DFT results

InGaZnO₄ in a low-density amorphous state at 5.24 g/cm³, H atom (neighbours Ga at 1.64 Å (which has 3 O), Ga at 1.80 Å (3 O); nearest O at 2.67 and 2.82 Å) at an O vacancy holding one H (charge +1; as H on metal; the missing O was bonded to 2 Ga and 1 Zn; nearest metals Ga at 1.8 Å, Ga at 1.9 Å, Zn at 2.6 Å, Zn at 3.0 Å and Zn at 3.2 Å) | HSE06 on r²SCAN geometries (remark: such values missed their lab check, which had only other elements; a learned potential made the glass) | quadrupole coupling C_Q of ²H: 0.066 MHz | field-gradient asymmetry η: 0.42